(001) monoclinic InGaO3 surface (C2/m), 11.8 Å thick film | SevenNet-l3i5 (machine-learned potential) | surface energy 1.23 J/m²